Computed values

Compound	Symmetry	Theory	Mean Bader basin volume V_Bader of La [Å³]	Mean Bader basin volume V_Bader of In [Å³]	Mean Bader basin volume V_Bader of N [Å³]
La₄InN	Cmcm, orthorhombic	r2SCAN	29.1	43.3	14.7